compound & space group & case & method & remark & result \\
\hline
MnFePtNi3 & Pmmm & 1 + 1 superlattice & r²SCAN & - & net magnetic moment μ 1.50 μ_B/atom \\
Fe₃Si & Pm-3n, No. 223 & - & r²SCAN & doubtful & μ_orb of the most magnetic element 0.057 μ_B \\
La₂VWN₄ & P4/mmm, No. 123 & SL with (m, n) = (1, 1) & PET-OMat-S (machine-learned potential) & - & single-crystal elastic constant C44 102.0 GPa; Hill-averaged Poisson ratio 0.214; polycrystalline longitudinal sound velocity 6.275 km/s; polycrystalline transverse sound velocity 3.787 km/s; ΘD (elastic) 515.8 K \\
AlGaSSe₂ & Pmm2, No. 25 & SL with (m, n) = (2, 2) & r²SCAN & - & calculated band gap Eg 2.57 eV \\
RhPtAg & P2/m & 1 + 1 superlattice & revTPSS & - & near-Fermi-level density of states (DOS, window half-width ≈ 0.4 eV) 1.196 states/eV per atom \\
Mn₂SSe₂ & - & 2D form, bilayer, 180° twist, Se on top of S & DFT-LDA & - & near-Fermi-level density of states (DOS, window half-width ≈ 0.2 eV) 0.826 states/eV per atom; near-EF spin polarization 13.61 %; largest single-site spin moment (m_max) 3.000 μ_B; bilayer binding energy 0.342 J m⁻² \\
Ta₂WTi & P4/mmm, No. 123 & - & PET-OMat-S (machine-learned potential) & - & GH 39.61 GPa; Young's modulus E in the Hill approximation 110.3 GPa; single-crystal elastic constant C11 251.9 GPa; single-crystal elastic constant C12 143.9 GPa; single-crystal elastic constant C13 134.4 GPa; single-crystal elastic constant C33 216.7 GPa \\
Sr₂CoGe & R3m, No. 160 & - & r²SCAN & - & near-Fermi-level density of states (DOS, window half-width ≈ 0.4 eV) 1.008 states/eV per atom \\
ZrNbCN & Pmma, No. 51 & - & TPSS & - & calculated band gap Eg 0.00 eV \\
SnPbTe₂ & P-3m1, No. 164 & SL with (m, n) = (1, 1) & GGA-PBEsol & - & near-Fermi-level density of states (DOS, window half-width ≈ 0.4 eV) 0.175 states/eV per atom \\
Ag2CuNi & Cmm2 & 2 + 2 superlattice & r²SCAN & doubtful: it includes the strain energy of another functional's geometry & formation energy from the elements 0.16 eV/atom \\
BaSrOTe & P4/nmm, No. 129 & SL with (m, n) = (1, 1) & MACE-MPA-0+D3(BJ) (machine-learned potential) & - & single-crystal elastic constant C11 58.49 GPa; single-crystal elastic constant C12 63.88 GPa; single-crystal elastic constant C13 3.81 GPa; single-crystal elastic constant C33 70.79 GPa; single-crystal elastic constant C44 10.80 GPa; highest zone-center phonon frequency of the computed cell 330.7 cm⁻¹ \\